Computed values

NbW₄Ge₃Si₇ (space group Cm, No. 8) by GGA-PBEsol -> theoretical band gap 0.00 eV
RbO3Cl (space group R3m) by GW (G0W0@PBE) -> theoretical band gap 8.47 eV
PbSiGe₂ (space group P-4m2, No. 115), uniaxial strain ∥ [100]: +1.2% by DFT-LDA -> theoretical band gap 0.00 eV
In₅AlP₆ (space group P-4m2, No. 115), uniaxial strain ∥ [001]: +2.4% by GGA-PBEsol -> theoretical band gap 0.57 eV